Calculated properties

1. Mg7CdO8 in R-3m, no. 166: DFT-r2SCAN energy of formation -2.79 eV per atom
2. Hg7S2Se3Te2 in R3m, no. 160: PET-OMAD-S (machine-learned potential) energy of formation -0.16 eV per atom
3. CaY3Pt4Mg2 in C2, no. 5: DFT-HSE06 energy of formation -1.10 eV per atom
4. In4PBiSb2 in Amm2, no. 38: DFT-HSE06 energy of formation -0.16 eV per atom
5. La4SiGeS2 in I-4m2, no. 119: PET-OMat-S (machine-learned potential) energy of formation -1.49 eV per atom
6. In2GaAlSb4 in Pm, no. 6: LAK energy of formation -0.28 eV per atom
7. Y3AgO6 in P2/m, no. 10: DFT-r2SCAN energy of formation -2.92 eV per atom
8. CdBr3 in C2, no. 5: DFT-PBEsol energy of formation -0.76 eV per atom